{"formula": "hafnium disilicide", "sg": "Cmcm, orthorhombic", "case": "nearest-neighbor N_i–V_Si pair, vacancy on the 4c Si site whose nearest neighbor is Si at 2.58 Å, in a hole beside the vacant site", "xc": "RPBE", "remark": "not checked against measurements", "formation energy relative to that of off-center N on Si's site, at the 4c Si site whose nearest neighbor is Si at 2.58 Å [eV]": -0.13, "relative formation energy of N (most stable site = 0) under extreme Hf-rich conditions, at which a native defect forms at no energy cost [eV]": 1.03, "relative formation energy of N (most stable site = 0) under extreme Si-rich conditions, at which a native defect forms at no energy cost [eV]": 2.31, "ΔEf relative to the most stable N site (midpoint chemical potentials) [eV]": 1.03}